Crystal & Space group & Case & Method & Result \\
\hline
intermetallic K₃Ba₂Bi₃ & No. 108 & - & r2SCAN+rVV10 & magnetic moment 0.00 μB per atom \\
lanthanum zinc gallium oxide (LaZnGaO₄) & No. 82 & - & r2SCAN meta-GGA & volume 13.9 Å³ per atom \\
lithium beryllium oxide (LiBe₂O₂) & No. 166 & - & r2SCAN+rVV10 & volume 8.1 Å³ per atom \\
LaBr4O2(ClO2) & P1 & - & r2SCAN+rVV10 & lowest optical vibration at Γ 36 cm⁻¹; highest vibration at Γ, with the longitudinal shift 805 cm⁻¹ \\
CuGaI4 & Pban & - & r2SCAN meta-GGA & mean electron mass within the layers in r2SCAN 0.35 mₑ \\
intermetallic BaRh₂Ga₂ & No. 139 & - & r2SCAN+rVV10 & highest plasma frequency of any direction 2.81 eV; difference between the highest and the lowest plasma frequency 0.13 eV \\
cadmium sulfide (CdS₂) & No. 58 & temperature: 300, grain: 50 & Boltzmann equation in PET-MAD, on a structure that the potential relaxed and DFT didn't & share of the lattice thermal conductivity that is tunnelling between modes at 300 K by the Boltzmann equation in a learned potential 4 %; share of the heat-carrying phonons' scattering that is by four-phonon collisions at 300 K by the Boltzmann equation in a learned potential 11 %; free path beyond which half of the heat is carried at 300 K by the Boltzmann equation in a learned potential 24.4 nm; mean lattice thermal conductivity in grains of 50 nm at 300 K by the Boltzmann equation in a learned potential 1.82 W/(m K) \\
cesium magnesium gallium germanide (CsMg₄Ga₂Ge₂) & No. 123 & - & r2SCAN meta-GGA & density 4.09 g/cm³; cohesive energy 2.45 eV/atom; states at Fermi level 0.393 per eV per atom \\